First-principles data

crystal, space group, case, theory, result
Y2Ge2Bi, #127, "tin dopant on a bismuth site, 1 in 6", r2SCAN meta-GGA, lattice constant a 7.648 Å; c 4.119 Å; ⟨d⟩ from the doped site to its 4 NNs 2.972 Å; ΔV/V (per-atom volumes) -0.646 %
V2O3(100) surface, #12, 9.9 Å film, GGA-PBEsol, N(E) within ~0.2 eV of EF 0.433 states/eV per atom
WMoRu6, P-3m1, "(10-10) surface, 9.4 Å film", HSEsol, workfunction 4.47 eV
TiV3, #129, -, SevenNet-l3i5 (machine-learned potential), atomic volume 14.3 Å^3/atom